Simulation summary

Compound & Symmetry & System & Theory & Remark & Result \\
\hline
CuSiAsS & R3m & (11-20) surface, 9.4 Å film & r2SCAN meta-GGA & - & electron affinity χ 4.81 eV \\
Sn$_{2}$Te$_{3}$ & R$\bar{3}$m & Br incorporated on the Te sublattice (3-fold site), substituted fraction x = 1/21 & MS-B86bl & doubtful: it includes the strain energy of another functional's geometry & substitution energy E$_{sub}$ -0.44 eV \\
HfZr$_{3}$Se$_{6}$Te$_{2}$ & P3m1 & Bi incorporated on the Se sublattice (site 2 of 6), substituted fraction x = 1/18 & optB88-vdW & - & density of states within about 0.4 eV of the Fermi energy 0.286 states/eV per atom \\
MgNi$_{5}$P$_{2}$(010) surface & Immm & thickness t = 9.6 Å & DFT (PBEsol) & - & density of states within about 0.2 eV of the Fermi energy 0.541 states/eV per atom \\
Ca6Mg2O & Fm-3m & - & MACE-MPA-0 (machine-learned potential) & - & minimum optical phonon frequency ω$_{min}$ at the Γ point (imaginary modes negative) 44.02 cm^-1 \\
Ti8Si2C3N & Cm & - & DFT (PBEsol) & - & density of states within about 0.4 eV of the Fermi energy 0.469 states/eV per atom; formation energy referenced to the Cmcm phases of Ti$_{4}$SiN$_{2}$ and Ti$_{4}$SiC$_{2}$ -7.414 meV/atom \\
Ni$_{4}$Au$_{2}$Sn$_{7}$ & - & (001)-oriented film, film thickness ~8 Å, plane indexed on the ordered lattice, Pb replacing the outermost Sn atoms & OFR2 & - & density of states within about 0.2 eV of the Fermi energy 0.618 states/eV per atom \\
LaYCu2Si2 & P-3m1 & (11-20) surface, 6.2 Å film & r2SCAN meta-GGA & - & avg. NN distance r$_{NN}$ 2.558 angstrom; film thickness measured between the outermost atomic centers 4.282 angstrom; shortest interatomic distance 2.337 angstrom \\
GaAl$_{5}$ & P$\bar{6}$m2 & Sn incorporated on the Ga sublattice, substituted fraction x = 1/4 & MS-B86bl & doubtful: it includes the strain energy of another functional's geometry & substitution energy E$_{sub}$ 0.56 eV \\
Cr$_{2}$Ga$_{2}$SeS$_{5}$ & Cm & - & rev-vdW-DF2 & - & calculated energy band gap 0.90 eV \\
Cr$_{3}$Ge & Pm$\bar{3}$n & Au incorporated on the Cr sublattice, substituted fraction x = 1/24 & DFT-LDA & doubtful: it includes the strain energy of another functional's geometry & substitution energy E$_{sub}$ 2.70 eV \\
Mo$_{2}$V$_{2}$S$_{7}$Se & P3m1 & neutral Mo on the vanadium site (next to 6 S), 36-atom supercell & r²SCAN+D3(BJ) & - & average outward displacement of the defect's nearest neighbors 0.031 angstrom; maximum atomic displacement in the host lattice 0.033 angstrom \\
cesium tetrabromogallate (CsGaBr$_{4}$) & Pnma & (100) surface plane, thickness t = 6.1 Å & HSE06 hybrid DFT & - & calculated energy band gap 5.21 eV \\
HfTi$_{2}$C$_{2}$N(110) surface & I4mm & thickness t = 8.8 Å & r²SCAN+SOC & - & surface energy γ 1.50 J/m² \\
K$_{2}$PbSeTe & P2$_{1}$/m & neutral vacant Pb site, 40-atom supercell & HSE06 hybrid DFT & - & calculated maximum gap around the Fermi energy 1.470 eV; maximum local spin moment 0.747 Bohr magnetons \\
SnAsSe$_{3}$ & P6$_{3}$mc & nanosheet, 1-layer slab & rev-vdW-DF2 & - & E$_{f}$ -0.17 eV per atom \\